First-principles data

* SnPb5Se8 [C2/m, #12]: rVV10 (remark: doubtful: the cell and its end members may not have kept one structure) mixing enthalpy with respect to R-3m Sn3Se4 and R-3m Pb3Se4 11.03 meV atom⁻¹